Task: estimate the GW (G₀W₀@PBEsol) result for GaAl$_{3}$As$_{4}$ (P$\bar{4}$3m) (-1.5% biaxial strain parallel to (111)).
Answer: calculated band gap 1.73 eV
In experiments on unstrained Ga0.25Al0.75As (alloy, F-43m), the band gap is 2.0 eV (300 K, indirect, Schottky barrier photoresponse).

Task: estimate the DFT-r2SCAN result for InCl$_{2}$ (Pnna).
Answer: mean atomic volume 31.7 Å³/atom

Q: What does PBE+U give for Rb2Sc2Cr2O7 (P-3m1)?
A: The maximum local spin moment is 2.570 μB.

Q: What does DFT-r2SCAN give for VWHf$_{2}$O$_{8}$ (Cmmm)?
A: The longest Hf bond length in the first coordination shell is 2.118 Å.

Task: estimate the PBE+U result for VSrKO$_{4}$ (P2$_{1}$2$_{1}$2$_{1}$).
Answer: heat of formation -2.79 eV per atom

Q: What does DFT-r2SCAN give for zinc-blende SiGe (F$\bar{4}$3m)?
A: The heat of formation is 0.02 eV per atom.

Q: What does DFT (LDA) give for SnGe$_{3}$Se$_{4}$ (Pm) ([100] axis strained uniaxially by +2%)?
A: The calculated band gap is 0.58 eV.

Task: estimate the MACE-MPA-0 (machine-learned potential) result for AlCd2 (I4/mmm) (on the lattice of AlAu2).
Answer: min. optical phonon freq. at Γ (imag. as negative) 149.0 cm⁻¹